Simulation summary

PBEsol gives tetragonal La2NiAlO6 (space group P4/mmm) a density of states within about 0.2 eV of the Fermi energy of 0.099 states/eV per atom, a spin polarization around the Fermi energy of 0.50 % and a largest single-site spin moment (m_max) of 0.156 μB. PBE gives cubic SrV2 (space group P4332) (remark: not the ground state) an atomic volume of 23.8 Å3/atom.